DFT results

Within r²SCAN+rVV10, PdZnSb2F16 (P-1, triclinic) is found to have a density ρ of 4.28 g/cm3 and an E<sub>coh</sub> per atom of 3.52 eV/atom.
alpha-tin monosulfide was studied in r²SCAN+rVV10, where its density ρ equals 5.10 g/cm3, its formation energy with respect to competing phases equals -87 meV atom⁻¹ and its E<sub>coh</sub> per atom equals 3.79 eV/atom. Experiment gives it a density of 5.08 g/cm³ (288 to 298 K) and a cohesive energy of 682 kJ/mol (heats of formation).
Within r2SCAN, WAlN<sub>3</sub> (Cc) is found to have a density ρ of 5.26 g/cm3, a formation energy with respect to competing phases of 188 meV atom⁻¹ and an E<sub>coh</sub> per atom of 5.93 eV/atom.
half-Heusler BiPtYb was studied in r²SCAN+rVV10, where its density ρ equals 12.91 g/cm3, its formation energy with respect to competing phases equals -82 meV atom⁻¹ and its E<sub>coh</sub> per atom equals 4.61 eV/atom.